Calculated properties

[r²SCAN] Na3Mg2P5O16 (space group P2/c): electrons per atom (filled shells, P 3p) = 1.1, band centre from the valence band top (filled shells, P 3p) = -5.48 eV, electrons per atom (filled shells, O 2p) = 5.1, band centre from the valence band top (filled shells, O 2p) = -2.91 eV
[r²SCAN] BaPdPtGa2 (space group I-4m2): field gradient Vzz (Ba) = -14.3 ×10²¹ V/m², field gradient's asymmetry (Ba) = 0.00, quadrupole coupling size (Ba) = 81.9 MHz, highest NQR line (Ba) = 40.9 MHz, field gradient Vzz (Pd) = 5.22 ×10²¹ V/m², field gradient's asymmetry (Pd) = 0.00